Calculated properties

DFT-PBEsol run on TaNb3Ir8 [#1] finished: volume per atom = 15.1 A^3/atom
DFT (r2SCAN) run on WPd2 [#71] finished: a-axis length = 2.753 Å, lattice parameter b = 3.938 Å, unit cell dimension c = 8.206 Å
HISS run on alpha-Rb2Te [Pnma], (010) surface, 8.2 Å film finished: CBM depth below vacuum = 1.63 eV [measured: Rb2Te (phase not stated): electron affinity 0.5 eV]
HISS run on Ge2PtS2Te2, sheet finished: CBM depth below vacuum = 4.84 eV
DFT (r2SCAN) run on Hf8C4N [#166], substitutional Bi on the Hf site (3-fold site), sublattice concentration 1/16 finished: density of electronic states g(E) within roughly 0.4 eV on either side of the Fermi level = 0.390 states/eV per atom
hybrid DFT (HSE06) run on CdInSbTe [#160] finished: calculated largest gap near EF = 0.716 eV, calculated energy gap between occupied and unoccupied states = 0.716 eV
MACE-MPA-0 (machine-learned potential) run on Au4In2SnSb [#139] finished: lowest Γ-point phonon frequency excluding acoustic modes (imaginary reported as negative) = 22.79 cm-1
DFT-PBEsol run on ZnNbF6 [P312], neutral F vacancy, 24-atom cell finished: density of electronic states g(E) within roughly 0.4 eV on either side of the Fermi level = 0.799 states/eV per atom
r2SCAN+D3(BJ)-ATM run on Al5NAs4 [Cm], neutral F interstitial, 30-atom cell finished: calculated largest gap near EF = 1.397 eV, calculated energy gap between occupied and unoccupied states = 0.000 eV
DFT (r2SCAN) run on 2H-BaNiO3 [P63/mmc], Re substituting for Ni, 1 in 6 finished: M_tot per cell = 3 μB, maximum local spin moment = 1.172 μB
MGGAC run on SrFe2O6 [P-31m] finished: hole eff. mass (directional harmonic avg.) = 1.516 m₀, maximum local spin moment = 2.502 μB
DFT (LDA) run on In4Al4P7As [#6], substitutional Ge on the In site (site 3 of 4), sublattice concentration 1/8 (remark: doubtful: it includes the strain energy of another functional's geometry) finished: substitution energy E_sub = 1.01 eV